r²SCAN+rVV10 predicts that an F atom (bonded to 3 Cu of the surface) of reacted GeF4 (split into F3Ge (on Cu) and F (on Cu)) on clean Cu(111) surface (θ = 1.14 nm⁻²) (remark: other products may be lower) has a shortest bond length F-Cu (to the surface) of 2.05 Å, a longest bond length F-Cu (to the surface) of 2.07 Å and a height above the adsorbate-free surface's top heavy atom of 1.4 Å.